First-principles data

* Li3In (#139), (100) surface, film thickness 4.2 Å: r2SCAN (remark: doubtful: it includes the strain energy of another functional's geometry) surface energy 0.58 J/m²
* RbK5Cl6 (#12), (010) surface, film thickness 6.7 Å: SevenNet-l3i5 (machine-learned potential) surface energy 0.27 J/m²
* Ag2LiCl2Br (P3m1), (11-20) surface, 3.8 Å film: PBEsol ionisation energy 6.26 eV
* Ti3Co3GeSi2 (P31m), neutral Ge-on-Si antisite, 27-atom cell, from the pure elements: rSCAN (remark: doubtful: it includes the strain energy of another functional's geometry) E_form 0.50 eV
* orthorhombic MoO3, free-standing 2D crystal, 1-layer-thick film: vdW-DF-cx E_vac − E_CBM 6.74 eV [experiment: MoO3 (Pnma): electron affinity 6.4 eV]
* ScAlPb4Nb2O12 (#38): PBEsol (remark: doubtful) effective mass of electrons 0.92 m₀
* MnP-type PdSi (#62), (100) surface, film thickness 11.1 Å: optB88-vdW surface energy 1.72 J/m²
* CeRuPO (P4/nmm), (100) surface, 4.0 Å film: PBE electron work function 4.09 eV